First-principles data

r2SCAN+D4 run on N2S3Br2 (space group P21) finished: calculated smallest valence-to-conduction band separation at the same k-point = 1.25 eV
PBE run on NiHf(BO3)2 (space group R-3) finished: E_form = -2.34 eV atom⁻¹